Simulation summary

Crystal  Space group  Case  Functional  Remark  Result
Al–O bond cleavage in AlF2(H2O)-OAl(OH)2(H2O) (a cluster model of Al2O3) by HF together with H3O⁺ in aqueous solution  -  3 extra explicit H2O, [preassociated etchant] = 1 M, via initial coordination of the entering group to the metal  ωB97M-V/SMD//B3LYP-D4  this method missed its lab check; the change with temperature is unreliable; the metal has fewer neighbors than in many solids, so may react far more easily than its film; the metal may hold too few waters; ωB97M-V's barriers on metals are below measured ones; forms with a further bridge, which can be much lower, were left out  overall free-energy barrier ΔG‡ (80 °C, largest climb from the reactants or any earlier minimum) 38.7 kJ/mol; lg(k/s⁻¹) per bond from Eyring theory at 80 °C and c(preassociated etchant) = 1 mol/L 7.1
amorphous SiO2 surface carrying 4.1 × 10¹⁴ OH/cm²  -  band of the wag of CH2 bonded to C and Si (mixed with the rock of CH3 bonded to C; one mode per cell) at the reacting site after the step O-H* + Si(nPr)(OMe)3 → O-Si(nPr)(OMe)2* + MeOH, 1.5 nm² per periodic cell  rev-vdW-DF2  such values missed their lab check in r2SCAN+rVV10; one small patch, and a learned potential made the glass; the product may have lower forms  harmonic frequency 1197 cm^-1
a 5-atom Pt cluster on bare TiN(111), ending in Ti  -  lowest heaped or upright form  DFT-PBEsol  includes a change of the slab's own moment; the slab's magnetism may be an artefact  shortest Pt-Pt bond length in the cluster 2.61 Å; shortest adsorbate–Ti(surface) distance 2.43 Å; q_B(cluster) -3.99 e; Hirshfeld net spin population N↑ − N↓ of the cluster 0.0 Bohr magnetons; adhesion energy relative to the free cluster frozen in its supported geometry (positive = bound) 20.56 eV
ordered In0.75Al0.25As  P-43m  substitutional Mg impurity at the In site, chemically ordered alloy  HSE06 + a hydrogenic model with r2SCAN's band mass  spin-orbit coupling matters here, and is left out; not checked against measurements  (−/0) level relative to the valence band maximum 0.04 eV; (−/0) level's depth below the conduction band minimum 0.99 eV
Au on W's site in amorphous W4N  -  mean over sites  RPBE on r2SCAN geometries  not checked against measurements; a learned potential made the glass  ΔE_sub, reference: bulk Au, bulk W 1.03 eV
monoclinic zirconium oxide  P21/c  F interstitial, N↑ − N↓ equivalent to 1 μB at q = 0 and 0 μB at q = -1, higher-lying local minimum at q = 0  DFT (r2SCAN)  such values missed their lab check  effective phonon frequency ħΩ for charge state 0 in the 0/-1 configuration coordinate diagram 35 meV; relaxation energy in charge state -1, from the equilibrium geometry of charge state 0 1.47 eV; electron–phonon coupling strength (Huang–Rhys factor) in charge state -1, from the geometry of charge state 0 34; effective phonon frequency ħΩ for charge state -1 in the 0/-1 configuration coordinate diagram 39 meV; PL band width W(0 K) for electron capture by the 0 state 0.64 eV
amorphous InGaZnO4 of low density (5.53 g/cm³)  -  O atom (bonded to 2 In and 1 Zn; 3.56 Å from the defect) at interstitial H (charge -1; as a hydroxyl; nearest metals Ga at 2.4 Å, Ga at 2.5 Å, Zn at 2.5 Å, Zn at 2.7 Å and In at 2.9 Å)  HSE06 on r2SCAN geometries  such values missed their lab check; a learned potential made the glass; metals trap two of the electrons, and in HSE06 such forms are almost never as stable as charge +1; includes a lasting rearrangement of the glass  NQCC C_Q for ¹⁷O 4.96 MHz
tetragonal (P42/nmc) HfO2 with Gd on 3.12% of the cation sites and Nb on 3.12% of the cation sites  -  stress-free, one quasi-random Hf30GdNbO64 cell  r2SCAN+rVV10  -  mean Gd charge state from Bader partitioning, positive for electron loss 2.22 e; mean Hf charge state from Bader partitioning, positive for electron loss 2.74 e; mean Nb charge state from Bader partitioning, positive for electron loss 2.84 e; mean O charge state from Bader partitioning, positive for electron loss -1.36 e
zinc telluride  -  substitutional Cd impurity at the Zn site, charge state 0, defect concentration 1×10²⁰ cm⁻³, T = 300 K, within the RTA  HSE06 (partly with r2SCAN force constants) + T-matrix and Boltzmann transport  the same calculation in r2SCAN missed its lab check; a lower structure may have been missed; this charge state may not be the stable one  frequency below which phonons contribute 50% of κ_L 0.92 THz; Λ_ph at 50% cumulative κ_ph 420 nm
Sn(NH2)3 + Cl⁺ dissociation channel of isolated SnCl(NH2)3⁺  -  -  ωB97M-V//ωB97X-D3(BJ)  not checked against measurements  dissociation energy D_0 8.07 eV
OsAl  Pm-3m  vacant Al site  RPBE  the same calculation in r2SCAN missed its lab check on diffusion in compounds; its lowest form is Os vacancy plus Os on Al's site; uses lower magnetic states in which it wasn't relaxed  E_m 2.93 eV; Q (formation plus migration), stoichiometric crystal at 300 °C 4.87 eV; energy of the migration saddle point above the unreconstructed defect configuration 1.70 eV
gaseous Ge(OEt)  -  name: ethoxogermanium  binary-encounter-Bethe (BEB) theory on Hartree-Fock orbitals with an ωB97M-V threshold  not checked against measurements  total ionization cross section at an incident electron energy of 8 eV 0.349 Å²; total ionization cross section at an incident electron energy of 10 eV 0.866 Å²; total ionization cross section at an incident electron energy of 12 eV 1.33 Å²; total ionization cross section at an incident electron energy of 15 eV 2.38 Å²; total ionization cross section at an incident electron energy of 20 eV 4.56 Å²; total ionization cross section at an incident electron energy of 30 eV 7.69 Å²
copper dialuminide  I4/mcm  V_Al–He complex  r2SCAN+rVV10 on rescaled r2SCAN geometries  not checked against measurements  log10 of the vacancy concentration per host atom required to trap 50% of the He at 100 °C -19.9; log10 of the vacancy concentration per host atom required to trap 50% of the He at 400 °C -11.3; log10 of the vacancy concentration per host atom required to trap 50% of the He at 800 °C -7.3
an N dangling bond (backed by two Al and one Ga) near the interface of Si3N4 on the polar faces of Al0.25Ga0.75N  -  1.0 Å into the Al0.25Ga0.75N from interface 2, the N face, (000-1), of Al0.25Ga0.75N against Si3N4  hybrid DFT (HSE06)  one site in one model; this method missed its lab check  a_iso (14N, atom with the most spin, q = 0) 29.0 MHz
Si(001)-(2×1):H surface (termination intact outside the sites involved)  -  band of the Ge-H stretch of GeH bonded to Ge and two Si (one mode per cell) at the reacting site after the step AsH3(g) → AsH2* + H* (at the two atoms of one dimer (bare Ge and bare Ge)), 2.4 nm² per periodic cell  rev-vdW-DF2  the product may have lower forms  harmonic frequency 1974 cm^-1
MeSH adsorbed on bare W(110)  -  undissociated, 0.88 molecules/nm²  RPBE  at best metastable, as a reacted form is lower in r2SCAN+rVV10  length of the shortest adsorbate-to-surface S-W bond 2.47 Å